Crystal & Space group & Functional & Magnetic moment per atom [μB/atom] \\
\hline
K2SrNb6F18 & R-3 & r2SCAN & 0.0 \\
monoclinic GdMo$_{5}$O$_{8}$ & P2$_{1}$/c, monoclinic & r2SCAN+U & 0.0 \\
Tl3La2MnS6 & C2/m & r2SCAN+rVV10 & 0.0 \\
trigonal Ra$_{3}$Nb$_{2}$VO$_{9}$ & P$\bar{3}$m1, trigonal & r2SCAN+U & 0.0 \\